[DD-r²SCANH with spin-orbit coupling] aluminum antimonide: excess of the least direct gap over the band gap by DD-r2SCANH = 0.56 eV
[DD-r²SCANH with spin-orbit coupling] SrSn3S4 (No. 6): excess of the least direct gap over the band gap by DD-r2SCANH = 0.04 eV
[DD-r²SCANH with spin-orbit coupling] Y2O2Se (I4/mmm): excess of the least direct gap over the band gap by DD-r2SCANH = 0.40 eV
[DD-r²SCANH with spin-orbit coupling] phenakite-type lithium selenate: excess of the least direct gap over the band gap by DD-r2SCANH = 0.05 eV
[DD-r²SCANH with spin-orbit coupling] zinc-blende CdS (F-43m): excess of the least direct gap over the band gap by DD-r2SCANH = 0.00 eV
[DD-r²SCANH with spin-orbit coupling] Cd5OS4 (No. 119): excess of the least direct gap over the band gap by DD-r2SCANH = 0.00 eV
[DD-r²SCANH] magnesium oxide (No. 216): excess of the least direct gap over the band gap by DD-r2SCANH = 0.00 eV
[DD-r²SCANH with spin-orbit coupling] Sr3Ge2Sb4 (No. 14): excess of the least direct gap over the band gap by DD-r2SCANH = 0.05 eV